Simulation summary

DFT-PBEsol gives La2Ni2GeSi in P-6m2 an electronic density of states near the Fermi level (within about 0.4 eV) of 0.916 states/eV per atom.
r2SCAN+SOC predicts that Nb4W3 in R-3m has an electronic density of states near the Fermi level (within about 0.4 eV) of 0.845 states/eV per atom.
r2SCAN+rVV10 predicts that a neutral Mo-on-V antisite in V2MoFe in P4/mmm (32-atom cell) has an electronic density of states near the Fermi level (within about 0.4 eV) of 0.784 states/eV per atom.
DFT-HSE06 gives a neutral Ga vacancy in MgZn6Ga2 in Immm (27-atom cell) an electronic density of states near the Fermi level (within about 0.4 eV) of 0.262 states/eV per atom.
DFT-PBEsol predicts that Hf_Nb in CrTi2NbN4 in P2/m (1 of 4 replaced) has an electronic density of states near the Fermi level (within about 0.4 eV) of 0.551 states/eV per atom, a spin polarization P close to the Fermi level of 8.70 %, a total spin magnetic moment of the cell of 5.234 Bohr magnetons and a largest atomic spin magnetic moment of 1.512 Bohr magnetons.
DFT-HSE06 predicts that WMoC in P-3m1 has an electronic density of states near the Fermi level (within about 0.4 eV) of 0.396 states/eV per atom.
DFT-PBEsol gives rutile VO2 an electronic density of states near the Fermi level (within about 0.4 eV) of 0.545 states/eV per atom, a spin polarization P close to the Fermi level of 68.51 % and a largest atomic spin magnetic moment of 0.860 Bohr magnetons.
vdW-DF3-opt2 predicts that V_Hf^0 (site 3 of 3) in Hf3Sn2Se5Te5 in P1 (30-site supercell) (remark: doubtful: the cell, or its vacuum, may be too small for this result) has an electronic density of states near the Fermi level (within about 0.4 eV) of 0.353 states/eV per atom.